First-principles data

With HSE06 on r²SCAN geometries, we obtain for P on Ga's site at the As core of the 30° Shockley partial in GaAs [F-43m] (Burgers vector 1/6⟨112⟩, line along ⟨110⟩, glide plane (111), core structure: glide set, with its core atoms paired along the line, one defect per 16.0 Å of line) (remark: not checked against measurements) a lowest-formation-energy charge state in the dislocation core, E_F at midgap of 0.00 e, a most stable charge state in the bulk with the Fermi level at mid-gap of 2 e, a +2/0 charge-state transition energy at the dislocation core, referenced to the bulk valence band edge of 0.33 eV, a 0/-2 charge-state transition energy at the dislocation core, referenced to the bulk valence band edge of 0.86 eV, a bulk defect level (+2/+1) above E_v of 0.74 eV and a bulk defect level (+1/0) above E_v of 0.89 eV. Calculations on interstitial Be at the Sb core of the 90° Shockley partial in GaSb [F-43m] (Burgers vector 1/6⟨112⟩, line along ⟨110⟩, glide plane (111), core structure: glide set, with the double-period reconstruction, one defect per 17.3 Å of line) with HSE06 on r²SCAN geometries (remark: not checked against measurements; an electronic state is unsure) yield a lowest-formation-energy charge state in the dislocation core, E_F at midgap of -2 e and a most stable charge state in the bulk with the Fermi level at mid-gap of 0.00 e. Calculations on an extra Ag atom in amorphous GeSe (Fermi level at mid-gap) with HSE06 on r²SCAN geometries (remark: not checked against measurements; a learned potential made the glass; no lower charge was tried) yield a stable charge state q of 1 e. With HSE06 on r²SCAN geometries, we obtain for Si_P substitutional defect in the P core of a 60° full dislocation in InP (indium(III) phosphide) [#216] (Burgers vector 1/2⟨110⟩, line along ⟨110⟩, glide plane (111), core structure: glide set, with a 5/7 ring and a single period, one defect per 16.7 Å of line) (remark: not checked against measurements) a ground-state charge of the core-segregated defect, Fermi level 63% of the gap above the valence band edge of 1 e, a lowest-formation-energy charge state in the bulk crystal, E_F − E_V = 63% of E_g of -1 e and a bulk defect level (0/-1) above E_v of 0.14 eV. Calculations on Ge-site Se impurity at the 30-degree Shockley partial dislocation in Ge (germanium) [#227] (Burgers vector 1/6⟨112⟩, line along ⟨110⟩, glide plane (111), core structure: glide set, with its core atoms paired along the line, one defect per 16.1 Å of line) with HSE06 on r²SCAN geometries (remark: not checked against measurements; an electronic state is unsure) yield a lowest-formation-energy charge state in the dislocation core, E_F at midgap of 0.00 e, a most stable charge state in the bulk with the Fermi level at mid-gap of 1 e, a bulk defect level (+2/+1) above E_v of 0.35 eV and a bulk defect level (+1/0) above E_v of 0.64 eV. Calculations on an excess Hf atom in non-crystalline InGaZnO4 (Fermi level at mid-gap) with PBEsol on r²SCAN geometries (remark: not checked against measurements; a learned potential made the glass; the cell was lower at charge +3, which isn't counted) yield a stable charge state q of 4 e. With r²SCAN+rVV10 on r²SCAN geometries, we obtain for an excess Co atom in non-crystalline TeO2 (Fermi level at mid-gap) (remark: not checked against measurements; a learned potential made the glass) a stable charge state q of 2 e. With HSE06 on r²SCAN geometries, we obtain for Na_Cd at the Cd core of the 30° Shockley partial dislocation in CdTe (cadmium(II) telluride) [#216] (Burgers vector 1/6⟨112⟩, line along ⟨110⟩, glide plane (111), core structure: glide set, unreconstructed, one defect per 18.5 Å of line) (remark: not checked against measurements) a lowest-formation-energy charge state in the dislocation core, E_F at midgap of -1 e and a most stable charge state in the bulk with the Fermi level at mid-gap of -1 e. Calculations on an extra Ag atom in OSG (SiCOH) with a methyl group on every Si (Fermi level at mid-gap) with r²SCAN (remark: not checked against measurements; the glass is a bond-switching model) yield a stable charge state q of 1 e. With PBEsol on r²SCAN geometries, we obtain for an extra La atom in amorphous MgSiO3 (Fermi level at mid-gap) (remark: not checked against measurements; a learned potential made the glass) a stable charge state q of 3 e. Calculations on Cr substituting for Si at the 90° Si-core basal Shockley partial in SiC (carborundum) [#186] (4H polytype, Burgers vector 1/3⟨1-100⟩, line along ⟨11-20⟩, glide plane (0001), core structure: glide set, with the single-period reconstruction, one defect per 12.3 Å of line) with HSE06 on r²SCAN geometries (remark: not checked against measurements) yield a lowest-formation-energy charge state in the dislocation core, E_F at midgap of 0.00 e, a most stable charge state in the bulk with the Fermi level at mid-gap of 0.00 e, a +1/0 charge-state transition energy at the dislocation core, referenced to the bulk valence band edge of 1.28 eV, a 0/-1 charge-state transition energy at the dislocation core, referenced to the bulk valence band edge of 1.72 eV, a bulk defect level (+1/0) above E_v of 0.01 eV and a bulk defect level (0/-1) above E_v of 2.36 eV. Calculations on an extra Ge atom in hydrogenated amorphous silicon carbide (SiC:H) with 42% H (Fermi level at mid-gap) with PBEsol on r²SCAN geometries (remark: not checked against measurements; the glass is a bond-switching model; no lower charge was tried) yield a stable charge state q of 0.00 e.